Calculated properties

According to r2SCAN+rVV10, an isolated slab with 5 metal-atom layers built from bulk ferroelectric Pca21 HfO₂ in the (111) orientation (polar axis ∥ c, 4 O_ads (peroxide)/45 Å² on each face) (remark: not checked against measurements; unsure, as the film's gap is nearly or fully closed in r2SCAN+rVV10; rough) has an energy of a triplet state above the singlet of -0.7 eV. At the r2SCAN+rVV10 level, a free-standing SnO₂(100) thin film (rutile, P42/mnm, 6 cation layers) (2×1 surface supercell (30 Å²), each surface carrying 1 additional O as peroxo species) (remark: not checked against measurements; rough) shows an energy of a triplet state above the singlet of 2.6 eV.